| Formula | Symmetry | System | Functional | Remark | Result | lab value |
|---|---|---|---|---|---|---|
| anatase TiO2 | I41/amd | - | DD-PBE0 | - | computed largest gap near EF 3.668 eV; computed energy gap between occupied and unoccupied states 3.668 eV | band gap 3.2 eV (anatase) |
| Pt₈Mg(110) surface | I4/mmm | 17.6 Å slab | HISS | - | density of states within about 0.2 eV of the Fermi energy 0.648 states/eV per atom | - |
| Sn₂Ge₂S₃Se₅ | Pm | ultrathin sheet, 2 layers thick | HSEsol | doubtful | VBM depth below vacuum 6.60 eV | - |
| TiWO₄(110) surface | Pmc2₁ | 7.2 Å slab | HSE | doubtful: this k-mesh is coarse for a metal | VBM depth below vacuum 5.08 eV | - |
| SnCdK₂S₄(100) surface | C2 | 10.6 Å slab | DFT-LDA | - | VBM depth below vacuum 5.66 eV | - |
| FeLa₂LiO₆ | R-3 | rhodium dopant on an iron site, 1 of 4 replaced | r2SCAN+rVV10 | not the ground state | substitutional energy 2.68 eV | - |
| BiSb₃S₂Se₂Te₂ | Pm | - | HSE06+D3 | - | calculated density 6.102 g/cm³; mean nearest-neighbour (NN) spacing 2.784 Å; cell length a 7.058 Å; length of lattice vector b 4.081 Å; cell parameter along the c axis 10.14 Å; lattice parameter β (conventional cell) 101.6 ° | - |
| BiGaCsH(11-20) surface | P3m1 | 13.6 Å slab | GGA-PBEsol | - | slab thickness between the outermost nuclei 13.44 Å; min. internuclear distance 1.616 Å | - |
| Mo₅Nb₂Ta | I4/mmm | neutral molybdenum-on-niobium antisite, 32-atom supercell, elemental reference states | r2SCAN+D3(BJ)-ATM | - | E_form 0.15 eV | - |
| Zr₃SSe₃Te₂ | P3m1 | phosphorus dopant on a tellurium site (site 1 of 2), 1 of 8 replaced | r2SCAN+SOC | - | density of states within about 0.4 eV of the Fermi energy 0.189 states/eV per atom | - |
| triclinic CuWO4 | P-1 | (110) surface, 10.3 Å film | HSE | not the ground state; doubtful: two programs disagree under PBEsol | computed band gap 2.90 eV | bulk CuWO4 (P-1): band gap 2.25 eV |
| MoTaN | P4/nmm | lutetium dopant on a tantalum site, 1 of 8 replaced | optB88-vdW | - | density of states within about 0.4 eV of the Fermi energy 0.275 states/eV per atom | - |